| formula | symmetry | theory | result |
|---|---|---|---|
| ScTiIr2 | P4/mmm | r²SCAN | real part ε1 of the complex permittivity for 633 nm light 7.2; ε″(633 nm) 29 |
| 6H-rubidium nickel fluoride | - | r²SCAN+U | theoretical minimum direct energy gap 5.10 eV |
| C4H6O7Sr | P2_1 | r²SCAN+rVV10 | energy separation between the two highest valence bands 0.03 eV |
| CsOsTeO6 | Imma | r²SCAN shifted to the HSE06 gap | theoretical offset of the absorption onset above the band gap 0.05 eV; E_onset (direct absorption, α = 10/μm) 2.19 eV; α at 589 nm (direct transitions only) 6.4 per μm; limiting efficiency of a 0.5-micrometre-thick solar cell based on the direct absorption spectrum 24.1 % |
| LaOsRhB2 | F222 | r²SCAN | EFG tensor eigenvalue Vzz for Rh 12.3 ×10²¹ V/m²; EFG asymmetry parameter η at the Rh site 0.28 |
| ordered RbNaPSe3 | C2/m | r²SCAN+rVV10 | distance to the convex hull 14 meV per atom; cohesive energy Ec 3.17 eV atom⁻¹; density ρ 3.49 g/cc |
| Sr2CaPd7Pt2 | R-3m | r²SCAN | minimum Pd–Pt interatomic distance 2.68 Å; shortest Pd–Pd distance 2.71 Å; minimum Sr–Pd interatomic distance 3.12 Å; minimum Ca–Pt interatomic distance 3.14 Å |
| Sr3CrN4 | Pnma | r²SCAN | average Sr Bader charge 1.48 e; average Cr Bader charge 1.73 e; average N Bader charge -1.54 e |
| LiSrAmTeO6 | Pc | r²SCAN | ΔHf -2.4 eV atom⁻¹ |
| K2Ni(H2P2O7)2·2H2O | P-1 | r²SCAN+U | B0 26 GPa |
| Na4(BrO3)(ClO3)3 | R3 | r²SCAN with spin–orbit coupling | magnitude of the valence-band spin splitting 2 meV; conduction band spin-splitting energy 73 meV |
| Nb4SnC2Sb | P-6m2 | r²SCAN | D(EF) 0.53 per eV per atom |
| PtZn3 | Pmmn | r²SCAN | ħω_p (intraband, unscreened) 6.84 eV; smallest eigenvalue of the unscreened plasma frequency tensor 5.75 eV; lowest plasmon energy 14.43 eV; −Re(ε)/Im(ε) at a wavelength of 633 nm 1.1; opaque-surface solar absorptance α_sol 29 %; luminous transmittance of a 10 nm thick film 36 % |
| Co2TiSn | P6_3/mmc | r²SCAN | mean Bader basin volume V_Bader of Co 14.0 Å³; mean Bader basin volume V_Bader of Ti 10.6 Å³; mean Bader basin volume V_Bader of Sn 19.3 Å³ |
| BaV10O17 | C2/c | r²SCAN+U | minimum V–O interatomic distance 1.75 Å; minimum Ba–O interatomic distance 2.80 Å |
| Sr2GaSnN | P2_1/m | r²SCAN+rVV10 | plasma energy ħω_p 0.72 eV; Fermi-surface rms average of vF 2.89 ×10⁵ m/s; ρ0 × λ 330 ×10⁻¹⁶ Ω m²; minimum plasma frequency 0.32 eV; ħω_p (max) 1.09 eV; product of resistivity and electron mean free path along the most favourable axis 172 ×10⁻¹⁶ Ω m² |